DFT results

1. amorphous InGaZnO4 (cooled at 3 K/ps), O atom (bonded to 2 Ga and 1 Zn; 3.96 Å from the defect) at an O vacancy holding one H (charge -1; as H on metal; the missing O was bonded to 2 In and 1 Ga; nearest metals Ga at 1.5 Å, In at 1.8 Å, In at 2.3 Å, Zn at 3.1 Å and Zn at 3.2 Å): LAK on r2SCAN geometries (remark: such values missed their lab check; a learned potential made the glass; it may ionize in a larger cell; metals trap two of the electrons, and in HSE06 such forms are almost never as stable as charge +1) C_Q (e²qQ/h) of ¹⁷O 5.52 MHz